Computed values

r2SCAN+rVV10 run on OH-terminated amorphous InGaZnO4 (6.9 OH nm⁻²), Ga atom (in C2H6GaO; bonded to C and O, and to 2 O of the surface) of the adsorbed product of the step O-GaEt2* + H2O → O-GaEt(OH)* + C2H6 (earlier: GaEt3 binds at O-H and loses Et as C2H6), 0.86 nm⁻² coverage (remark: one small patch, and a learned potential made the glass; the surface is metastable, as it has a lower form; the product may have lower forms) finished: bonded Ga–C distance = 1.94 Å, bonded Ga–O distance = 1.98 Å, min. Ga-O bond length (to surface) = 1.84 Å, length of the longest bond from gallium to surface oxygen = 1.88 Å, z coordinate relative to the highest non-hydrogen atom of the slab without adsorbate = 0.8 Å
r2SCAN+rVV10 run on hydroxylated α-Al2O3(0001) surface with 15.3 bridging OH groups per nm², Ga atom (bonded to C, and to O of the surface) of intact adsorbed GaMe, 0.73 nm⁻² coverage finished: bonded Ga–C distance = 2.04 Å, adsorbate–surface Ga–O bond length = 2.21 Å, z coordinate relative to the highest non-hydrogen atom of the slab without adsorbate = 2.2 Å
r2SCAN+rVV10 run on bare Al(111), Ga atom (in C2H6Ga; bonded to 2 C, and to 2 Al of the surface) of reacted GaMe3 (split into C2H6Ga (on Al) and CH3 (on Al)), coverage 0.91 per nm² (remark: other products may be lower) finished: bonded Ga–C distance = 1.99 Å, min. Ga-Al bond length (to surface) = 2.66 Å, length of the longest bond from gallium to surface aluminum = 2.79 Å, z coordinate relative to the highest non-hydrogen atom of the slab without adsorbate = 2.3 Å